DFT results

formula	symmetry	system	functional	remark	me* [m₀]	measured
C7H4F2Se	P21/m	-	LDA	doubtful	1.50	-
MgSiO3 ilmenite	-	-3% [1-100] uniaxial strain	HSE06	-	0.40	-
orthorhombic Bi2Se3	-	-	PBEsol	-	0.19	Bi2Se3 (trigonal, R-3m): electron mass 0.15 m_e (density-of-states)
C18H16O4S2	P21/c	-	r²SCAN+D4	-	8.12	-
C14H10N4O4	P-1	at a pressure of 0.5 GPa	rVV10	-	3.69	-
HfSi2O6	C222	at a pressure of 10 GPa	r2SCAN	-	0.59	-
ZnSnN2	Pna21	same cell size and shape as ZnGeN2	r2SCAN	-	0.12	-
GaBN2	P-4m2	-	LDA	-	0.45	-
Cs4RbAuO2Se	P4/mmm	-	AM05	-	0.48	-
LaLuO3	P3m1	(11-20) plane strained biaxially by +1.6%	vdW-DF-C09	doubtful	1.50	-
wurtzite ZnSe	-	-1.5% [11-20] uniaxial strain	GLLB-SC	-	0.12	unstrained ZnSe (cubic, F-43m): electron mass 0.16 m_e
PbTi2SnO6	Amm2	-1.5% [100] uniaxial strain	HSE06	doubtful	1.29	-
MgBeSi2P4	I-4	-	PBEsol	-	0.42	-
Sr3ZnO4	Amm2	-	LDA	-	0.38	-
CO2	Pbcn	-	rMS-RPBEl	-	0.75	-
C7H5As	Pc	-	LDA	-	2.25	-
BiO2	C2/c	(001) plane strained biaxially by +3%	LDA	-	0.62	-
Bi3NbO7	C2221	-	PBEsol	-	0.60	-
ZnNbVO6	Cm	-	r2SCAN	doubtful	2.42	-
CdBi2S4	R-3m	-0.75% uniaxial strain along [1-100]	rev-vdW-DF2	-	0.20	-
Sr2YO3F	P4/nmm	-	optPBE-vdW	-	0.44	-
CdTiSi2O7	C2	-	v2-sregTM	doubtful	2.18	-
HfZrMo4O16	C2	at a pressure of 10 GPa	PBEsol	-	2.01	-
C2H12In2N2	P21/c	-	r²SCAN+D3(BJ)	-	0.88	-